Calculated properties

Within LAK on r²SCAN geometries, an O atom (bonded to 1 In and 2 Ga; 2.75 Å from the defect) at an O vacancy holding one H (charge -1; as H on metal; the missing O was bonded to 2 In, 1 Ga and 1 Zn; nearest metals In at 1.7 Å, Zn at 2.2 Å, Ga at 2.3 Å, In at 3.1 Å and Ga at 3.4 Å) in amorphous phase of In-Ga-Zn-O with 2:3:1 cation stoichiometry (remark: such values missed their lab check; a learned potential made the glass; it may ionize in a larger cell; metals trap two of the electrons, and in HSE06 such forms are almost never as stable as charge +1) is found to have a quadrupole coupling C_Q of ¹⁷O of 4.82 MHz.